First-principles data

With r²SCAN, we obtain for Fe3Ge in Fm-3m (+1.2% [111] uniaxial strain) (remark: without LO-TO splitting) a highest phonon wavenumber at q = 0 (without LO–TO splitting) of 284 cm⁻¹.